Computed values

According to HSE06@PBE, Sn3S5Se (P3m1) (-0.75% biaxial strain in the (0001) plane) has a calculated band gap of 1.38 eV.

At the PBEsol level, a two-dimensional crystal of Bi3SbTe6 (+1.6% biaxial strain in its plane) shows a calculated band gap of 0.67 eV.